Computed values

Formula; Space group; Case; Functional; Remark; Result
thermal atomic layer deposition of nickel on Ni(111) from allyl(cyclopentadienyl)nickel, then CH₃CH₂I, then H₂; -; doses: 10 Pa for 2 s then 100 Pa for 10 s then 100 Pa for 10 s, with 5 s purges; a mean-field microkinetic model on optB88-vdW//rev-vdW-DF2 (worse than guessing on published processes); "this model missed its lab check; the model has no sink for the precursor's carbon, so any that stays limits growth; self-limited growth"; "net GPC (Ni, 300 °C) 2.1 atoms/nm²; net GPC (Ni, 400 °C) 2.2 atoms/nm²"
clean Cu₂O(111); -; etch step F2(g) → F (on 1 Cu) + F (on 3 Cu), with the surface's Cu-Cu and Cu-Cu formed, and Cu-Cu and Cu-Cu parted (F2 breaking its F-F bond), 1.24 nm² supercell; r2SCAN+rVV10; "a state is metallic, and so sensitive to the k-mesh; the surface is metastable, as it has a lower form"; ΔZPE of reaction, from isolated reactants to product 0.05 eV
CH₂CHCHCH₂ on Ir(100); -; -; r2SCAN+rVV10//rev-vdW-DF2; the same calculation in rev-vdW-DF2 missed its lab check; "adsorption energy (negative values indicate binding) -3.48 eV; formation energy with CH₄(g) and H₂(g) as reference states 1.87 eV"
cubic GaAl₃P₄; P4̄3m, no. 215; interstitial Ag atom (Agᵢ), ordered alloy, elemental reference states for all atomic chemical potentials; HSE06; "a lower state may be missing; not checked against measurements"; "formation energy (E_F = E_g/2) 2.08 eV; ground-state defect charge for E_F − E_V = E_g/2 1 e; ΔE_f(q = +1) with the Fermi energy at the VBM 0.92 eV; ΔE_f(q = -1) with the Fermi energy at the VBM 4.95 eV"
hexagonal molybdenum monocarbide (MoC); P6̄m2, no. 187; vacancy-mediated Si diffusion, Mo-site substitutional–vacancy pair, vacancy also on the Mo site; r2SCAN; -; "q_Bader(Si) at the transition state 1.95 e; magnetic moment of Si at the transition state 0 Bohr magnetons; relaxation volume at the saddle point 0.4 Å³; nearest silicon-carbon distance at the transition state 2.06 Å; nearest silicon-molybdenum distance at the transition state 2.55 Å"
As monovacancy near the interface of Al₂O₃-capped, In-terminated InAs(001); -; at 2.0 Å into InAs off interface 1, the cation-terminated InAs (001) upper face bordering Al₂O₃, with bonds to 4 In; TASK; "one site in one model; a nearby site is lower; a lower state of another sort isn't counted; includes a wider rearrangement of the stack; the defect moves or rebonds away from this site; not converged with the cell's size; the same calculation in HSE06 missed its lab check"; U_eff (q = +2) -0.37 eV
β-Ga2O3; C2/m; S on O's site, charge +3, spin 1/2, on the O site with 3 Ga at a mean 1.91 Å, about C1 symmetry, nucleus: Ga with 5 O at 1.89 to 2.03 Å and 1 S at 2.51 Å, 2.51 Å from the atom with the most spin; HSE06; this charge is never the stable one; "spin density integrated over the atom's Voronoi cell 0.011 electrons; PAW-sphere s spin population of the atom -0.002 electrons; PAW-sphere p spin population of the atom 0.001 electrons; d contribution to the site's PAW-sphere spin magnetisation 0.006 electrons"
diamond-cubic Ge; Fd-3m; Ga on Ge's site next to N on Ge's site, at the measured lattice, charge 0, C3v symmetry, local vibrational mode: the 2nd highest of 2; r2SCAN; -; Δω_harm (¹⁴N → ¹⁵N at the defect N) -12.1 cm^-1
germanium dangling bond back-bonded to three oxygen atoms near the interface of GeO₂ with Ge(001); -; 3.7 Å into the amorphous GeO2 from interface 2, total charge 0, reaction: Ge• + H2O → Ge-OH + H; HSE06; "one path at one site in one model; the released atom ends up bonded, not free; the reactants have a lower arrangement; not checked against measurements"; initial-state energy relative to the isolated neutral dangling bond and gas-phase H₂O -0.10 eV
α-quartz silicon dioxide; -; C substitutional on O complexed with an interstitial Li atom (C_O–Liᵢ), spin state with total moment 1 μB for defect charge 0 and 0 μB for defect charge -1; r2SCAN; -; "ΔQ (0/-1) 1.87 amu^½ Å; ΔR_max between charge states 0 and -1 0.13 Å"
hydroxylated (001) surface of anatase TiO₂ with 4.7 terminal OH groups per nm²; -; "O atom (bonded to H and C; accepting an H bond from O, donating 2 H bonds to O) of intact adsorbed acetylacetone (enol), surface coverage 0.78 nm⁻²"; r2SCAN ΔSCF on r2SCAN+rVV10 geometries; "not checked against measurements; the real surface's full reconstruction is left out"; "O 1s XPS chemical shift vs. O bonded to H and C in gaseous acetylacetone 0.35 eV; initial-state part of the O 1s shift (relative to O bonded to H and C in gaseous Hacac) 1.63 eV; final-state (screening) part of the O 1s shift (relative to O bonded to H and C in gaseous Hacac) -1.28 eV"
gas-phase protolysis Ti(NH2)2CpCl + NH3 → Ti(NH2)3Cp + HCl; -; -; ωB97X-D3(BJ); -; "length of the first reactant's titanium–chlorine bond undergoing reaction 2.27 Å; Mayer bond index for the Ti-Cl bond that reacts in the first reactant 1.00; Hirshfeld atomic charge on titanium in reactant 1 0.42 e; r(H-N) for the reacting bond of reactant 2 1.01 Å; Mayer bond order of the second reactant's reacting hydrogen–nitrogen bond 1.00"
(111) surface of copper, initially bare, with 27.3 hydrogen atoms added per square nanometer; -; recoil ejection of Cu from the surface, kick along the outward normal to the Cu atom, which has 9 Cu-Cu and 4 Cu-H bonds to the surface and lies 0.98 Å below the highest atom, 0.66 nm² cell at 0 K, one trajectory after a recoil of 6.027 eV, the departing fragment being the kicked atoms with any ligands that hung on them, less any that have broken away; r2SCAN molecular dynamics; may be off, as the trajectory didn't conserve energy well; "retarding force on the leaving fragment at 104.25 fs 1.14 eV/Å; retarding force on the leaving fragment at 129.84 fs 0.34 eV/Å; retarding force on the leaving fragment at 161.63 fs -0.20 eV/Å; retarding force on the leaving fragment at 194.51 fs 0.21 eV/Å; retarding force on the leaving fragment at 229.21 fs 0.41 eV/Å"
cubic Mg₃CdTe₄; P4̄3m, no. 215; Hf substitutional on Mg (Hf_Mg), ordered alloy; r2SCAN+rVV10; this charge state isn't settled; QTAIM charge of the Hf atom with the defect in the 0 charge state 1.74 e
silver interstitial in amorphous HfSiO₄; -; net charge +1, mean of per-cell minimum-energy sites; r2SCAN; a learned potential made the glass; "Bader partial charge of silver 0.73 e; total magnetic moment 0.0 Bohr magnetons"
Rh(cyclo[C(CH₂)CHCHCHCH])(chd) adsorbed on Rh(100); -; chd: 1,3-cyclohexadiene; RPBE//rev-vdW-DF2; "the same calculation in rev-vdW-DF2 missed its lab check; an adsorbate's ring lies on the surface, and has nearly left its metal; some starts fell apart, so it may be short-lived"; formation energy relative to Rh(s), CH₄(g) and H₂(g) 13.27 eV
aqueous conversion of [Ce(C5H7O2)2(H2O)4]⁺ (square antiprismatic, doublet, ligand bound by 4 carbonyl O) to [Ce(C5H7O2)2(H2O)5]⁺ (capped square antiprismatic, doublet, ligand bound by 4 carbonyl O); -; "balanced by liquid water; ligand, in any protonation state: acetylacetonate"; PBE0-D3(BJ)/SMD//B3LYP-D4 with no outer waters; not checked against measurements; ΔG°(25 °C) 7.6 kJ/mol
ZrSiO4; I41/amd; F on O's site next to P on Si's site, charge +1, spin 1/2, about Cs symmetry, nucleus: Si with 4 O at 1.63 to 1.65 Å, 2.72 Å from the atom with the most spin; HSE06; "this charge is never the stable one; the isotropic part lacks core polarization"; "isotropic HFCC of ²⁹Si 16.4 MHz; A_dip(²⁹Si) (A∥ = A_iso + 2A_dip) -0.99 MHz"
unsupported (010) nanosheet comprising 6 cationic layers of orthorhombic Pbcn-ZrO₂; -; indexing cell 5.0 Å × 5.6 Å × 5.2 Å, H₂O uptake of 2 per 26 Å² per side; r2SCAN+rVV10; "not checked against measurements; the Pbcn crystal isn't quite a minimum; it may have no barrier to the lower form; only metastable"; "cation interlayer relaxation Δd_1,2 vs. bulk (counted from the surface inward, top and bottom averaged) 1.8 %; cation interlayer relaxation Δd_2,3 vs. bulk (counted from the surface inward, top and bottom averaged) 1.0 %; cation interlayer relaxation Δd_3,4 vs. bulk (counted from the surface inward, top and bottom averaged) 0.9 %"
tetragonal niobium trialuminide (NbAl₃); I4/mmm, no. 139; Zr solute, Δμ_i ≤ 0 and vacancy E_f ≥ 0 as the only bounds on the rich limits, no limits from other compounds; RPBE on r2SCAN geometries; the same calculation in r2SCAN missed its lab check; "activation energy for Al-vacancy-mediated diffusion at equilibrium under Nb-rich conditions, referenced to the most stable site 2.92 eV; Al-rich equilibrium activation enthalpy of diffusion via V_Al, with its most stable site as the zero of energy 5.71 eV"
In-Ga-Zn oxide (amorphous, 4:1:1 metal atomic ratio); -; O atom (bonded to 3 In at 2.08 to 2.12 Å), defect-free quenched configuration #7; HSE06 on r2SCAN geometries; "such values missed their lab check; a learned potential made the glass"; electric quadrupole coupling constant C_Q of the O-17 nucleus 5.93 MHz
GeS₂ (amorphous); -; reaction Ge-S + H2S → Ge-SH + H-S of one molecule with one Ge-S bond, at a single Ge–S bond (length 2.42 Å) picked for a low-lying product, the Ge attacked having 2 S bonded and the S leaving having 2 Ge, angled 89° to the bond, TS; r2SCAN+rVV10; "a learned potential made the glass; leaves out any barrier to the bond's final parting"; "atoms-in-molecules (AIM) charge on the Ge undergoing attack 0.88 e; Bader charge of the leaving sulfur -0.65 e; Bader effective charge of the S atom originating from the molecule -0.29 e; Bader effective charge of the H atom that undergoes transfer 0.23 e"
molybdenum (Mo); Im3̄m, no. 229; ordered substitutional alloy with Cu occupying 1/16 of the Mo sites, neutral Mo₁₅Cu supercell, space group Pm-3m, uniaxial tension along [100], transverse stresses relaxed; RPBE; -; "true tensile stress at 12.5% strain 21.6 GPa; true tensile stress at 13.8% strain 21.1 GPa; true tensile stress at 15% strain 20.1 GPa"
reaction WH2Cp2(g) + 20 N2O(g) → W(s) + 10 CO2(g) + 6 H2(g) + 20 N2(g); -; -; CCSD(T) with measured sublimation enthalpies; -; ΔH_r at 298 K -61.27 eV